DFT results

crystal & case & theory & remark & distance from the attacked Si to the leaving H [Å] & distance from the attacked Si to the molecule's attacking H [Å] & distance from the molecule's attacking H to the transferred H [Å] & distance from the leaving H to the transferred H [Å] \\
\hline
a-Si:H with C_H = 10 at.% (simulation cell: H$_{12}$Si$_{108}$) & reaction Si-H + H2 → Si-H + H2 of one molecule with one Si-H bond, at one 1.49 Å bond picked for a low transition state, with the attacked Si bonded to 2 H and 2 Si, and the leaving H to 1 Si, at the transition state & r2SCAN+rVV10 & a learned potential made the glass; other bonds change too; the highest of 2 saddles; a higher saddle may lie on the way & 1.77 & 2.66 & 1.41 & 0.83 \\